Computed values

Formula  Symmetry  Theory  Interband ε2 (3 eV)  Interband ε2 (5 eV)
MgZr$_2$C  R$\bar{3}$m  r2SCAN  10  7.8